Simulation summary

DFT (PBEsol) gives tetragonal MnCuN [P4/nmm] (at 12 GPa) a DOS near EF (about ±0.2 eV) of 0.395 states/eV per atom, a spin polarisation of the electronic states near the Fermi level of 13.06 % and a maximum local spin moment of 2.341 μB.
M06-SX predicts that tetragonal Nb2MoPt [P4/mmm] (on the lattice of Nb2MoCu) has a DOS near EF (about ±0.2 eV) of 0.581 states/eV per atom and a mean magnitude of the group velocity on the Fermi surface of 5.975 10⁵ m/s.
HISS gives ScZn2Sb [I4/mmm] (on the lattice of ScAu2Sb) a DOS near EF (about ±0.2 eV) of 0.519 states/eV per atom and a mean magnitude of the group velocity on the Fermi surface of 7.511 10⁵ m/s.
DFT (PBEsol) predicts that Ag2CdPbS2Se2 [Fmm2] (+3.6% shear strain between [100] and [010]) has a DOS near EF (about ±0.2 eV) of 0.224 states/eV per atom, a strain-induced change in total energy of 0.707 meV per atom and a shear stress component of 0.241 GPa.
hybrid DFT (HSE06) predicts that L12 MnNi3 [Pm-3m] (+2% uniaxial strain along [001], other dimensions held) has a DOS near EF (about ±0.2 eV) of 0.332 states/eV per atom, a spin polarisation of the electronic states near the Fermi level of -25.45 %, a maximum local spin moment of 3.972 μB, a strain-induced change in total energy of 2.663 meV per atom and an axial stress under uniaxial loading (tensile positive) of 3.584 GPa. In the lab, unstrained MnNi3 (Cu3Au type, ordered, Pm-3m) shows an ordered moment of 3.18 μB (for Mn, 298 K, neutron diffraction).
DFT (r2SCAN) gives TiAg2In [P4mm] a DOS near EF (about ±0.2 eV) of 0.656 states/eV per atom, a mean magnitude of the group velocity on the Fermi surface of 3.846 10⁵ m/s, a ħω_p (directional average) of 4.354 eV, an intraband plasma frequency ωp (E ∥ ab) of 4.319 eV, a free-carrier plasma energy in the c direction of 4.423 eV and a direction-averaged ρλ of 12.79 10⁻¹⁶ Ω m².
DFT (r2SCAN) gives tetragonal Pt3Cu [P4/mmm] (on the lattice of Au3Cu) a DOS near EF (about ±0.2 eV) of 1.597 states/eV per atom, a mean magnitude of the group velocity on the Fermi surface of 2.827 10⁵ m/s, a ħω_p (directional average) of 6.107 eV, an intraband plasma frequency ωp (E ∥ ab) of 6.333 eV, a free-carrier plasma energy in the c direction of 5.628 eV and a direction-averaged ρλ of 6.081 10⁻¹⁶ Ω m².
DFT (r2SCAN) gives CaPtAgGe2 [I-4m2] a DOS near EF (about ±0.2 eV) of 0.439 states/eV per atom, a shear modulus (VRH average) of 29.50 GPa, an isotropic Young's modulus in the Voigt–Reuss–Hill (VRH) scheme of 80.04 GPa, an isotropic Poisson ratio (VRH) of 0.357, a longitudinal sound speed in the polycrystalline material of 3.994 km/s and a speed of sound (shear waves, polycrystal) of 1.884 km/s.
hybrid DFT (HSE06) gives cubic Hf2PdAu [Fm-3m] a DOS near EF (about ±0.2 eV) of 0.841 states/eV per atom, a mean magnitude of the group velocity on the Fermi surface of 5.090 10⁵ m/s, a shear modulus (VRH average) of 22.71 GPa, an isotropic Young's modulus in the Voigt–Reuss–Hill (VRH) scheme of 64.96 GPa, a C11 of 167.2 GPa and a C12 of 148.7 GPa.
PBEsol+SOC gives tetragonal SrPdAuAg [I-4m2] a DOS near EF (about ±0.2 eV) of 0.272 states/eV per atom and a mean magnitude of the group velocity on the Fermi surface of 8.087 10⁵ m/s.
r2SCAN+SOC gives monoclinic molybdenum diarsenide (MoAs2) [C2/m] (-0.8% biaxial strain in the (001) plane) a DOS near EF (about ±0.2 eV) of 0.301 states/eV per atom.
DFT (PBEsol) predicts that orthorhombic Ca2Au4ZnGaIn2 [C222] has a DOS near EF (about ±0.2 eV) of 0.461 states/eV per atom.
DFT (r2SCAN) predicts that rhombohedral LaPdZn2 [R3m] has a DOS near EF (about ±0.2 eV) of 0.644 states/eV per atom and a mean magnitude of the group velocity on the Fermi surface of 4.171 10⁵ m/s.
AM05 gives hexagonal NiAl2 [P-62m] a DOS near EF (about ±0.2 eV) of 0.365 states/eV per atom.
BLYP gives MgSc2In [Fm-3m] a DOS near EF (about ±0.2 eV) of 0.929 states/eV per atom and a mean magnitude of the group velocity on the Fermi surface of 2.197 10⁵ m/s.
hybrid DFT (HSE06) gives trigonal BaGa2H2 [P-3m1] a DOS near EF (about ±0.2 eV) of 0.029 states/eV per atom.
DFT (r2SCAN) gives cubic MgHfZn2 [Fm-3m] a DOS near EF (about ±0.2 eV) of 0.273 states/eV per atom, a mean magnitude of the group velocity on the Fermi surface of 6.401 10⁵ m/s, a ħω_p (directional average) of 4.428 eV and a direction-averaged ρλ of 18.79 10⁻¹⁶ Ω m².
DFT (PBEsol) predicts that alpha-nickel monosulfide [P63/mmc] has a DOS near EF (about ±0.2 eV) of 0.638 states/eV per atom, a mean magnitude of the group velocity on the Fermi surface of 3.557 10⁵ m/s, a shear modulus (VRH average) of 22.71 GPa, an isotropic Young's modulus in the Voigt–Reuss–Hill (VRH) scheme of 65.04 GPa, an energy relative to the R3m phase of 87.61 meV per atom and an isotropic Poisson ratio (VRH) of 0.432.
hybrid DFT (HSE06) gives Hf6PtAl2 [P-62m] (-3% biaxial strain in the (11-20) plane) a DOS near EF (about ±0.2 eV) of 0.546 states/eV per atom, a strain-induced change in total energy of 27.55 meV per atom and an average in-plane stress (tensile positive) of -7.588 GPa.
DFT (r2SCAN) gives tetragonal LaYAgAl [P4mm] (on the lattice of LaYAgZn) a DOS near EF (about ±0.2 eV) of 0.732 states/eV per atom, a mean magnitude of the group velocity on the Fermi surface of 3.128 10⁵ m/s, a ħω_p (directional average) of 3.414 eV, an intraband plasma frequency ωp (E ∥ ab) of 3.622 eV, a free-carrier plasma energy in the c direction of 2.954 eV and a direction-averaged ρλ of 17.57 10⁻¹⁶ Ω m².
DFT (PBEsol) gives tetragonal TiTa2N [P4/nmm] a DOS near EF (about ±0.2 eV) of 0.607 states/eV per atom, a shear modulus (VRH average) of 72.73 GPa, an isotropic Young's modulus in the Voigt–Reuss–Hill (VRH) scheme of 196.7 GPa, a C11 of 321.6 GPa, a C12 of 132.8 GPa and a C13 of 193.0 GPa.
TPSS predicts that orthorhombic ordered Sn0.125Ge0.625Si0.25 [Cmm2] has a DOS near EF (about ±0.2 eV) of 0.028 states/eV per atom.
DFT (r2SCAN) gives tetragonal Ta2W2Mo [I4mm] (+1% uniaxial strain along [100]) a DOS near EF (about ±0.2 eV) of 0.492 states/eV per atom, a strain-induced change in total energy of 1.669 meV per atom and an axial stress under uniaxial loading (tensile positive) of 3.245 GPa.
LAK gives tetragonal PdRh2Zn [I-4m2] a DOS near EF (about ±0.2 eV) of 0.962 states/eV per atom and a mean magnitude of the group velocity on the Fermi surface of 2.330 10⁵ m/s.
DFT (PBEsol) gives MoP [P-6m2] (+1% biaxial strain in the (11-20) plane) a DOS near EF (about ±0.2 eV) of 0.389 states/eV per atom, a mean magnitude of the group velocity on the Fermi surface of 6.243 10⁵ m/s, a ħω_p (directional average) of 5.513 eV, a direction-averaged ρλ of 11.07 10⁻¹⁶ Ω m², a strain-induced change in total energy of 4.190 meV per atom and an average in-plane stress (tensile positive) of 4.751 GPa.
DFT (r2SCAN) gives orthorhombic AlZrTa [Cmme] a DOS near EF (about ±0.2 eV) of 1.002 states/eV per atom, a ħω_p (directional average) of 5.052 eV and a direction-averaged ρλ of 9.429 10⁻¹⁶ Ω m².
r2SCAN+D3(BJ) predicts that tetragonal Rb2WOCl5 [I4mm] (+1.5% uniaxial strain along [001]) has a DOS near EF (about ±0.2 eV) of 0.416 states/eV per atom, a strain-induced change in total energy of 0.297 meV per atom and an axial stress under uniaxial loading (tensile positive) of 0.277 GPa.
WC gives tetragonal TiMo2Al2 [P4/mbm] a DOS near EF (about ±0.2 eV) of 0.387 states/eV per atom.
DFT (r2SCAN) gives orthorhombic NbTi3C4 [Pmmm] a DOS near EF (about ±0.2 eV) of 0.228 states/eV per atom.
DFT (r2SCAN) gives tetragonal Nb2RuNi [P4/mmm] a DOS near EF (about ±0.2 eV) of 0.854 states/eV per atom and a mean magnitude of the group velocity on the Fermi surface of 5.102 10⁵ m/s.
hybrid DFT (HSE06) predicts that tetragonal Ta2W5 [I4/mmm] has a DOS near EF (about ±0.2 eV) of 0.321 states/eV per atom.
PBEsol+SOC gives trigonal Y2ZrN3 [P-3m1] (at 12 GPa) a DOS near EF (about ±0.2 eV) of 0.184 states/eV per atom.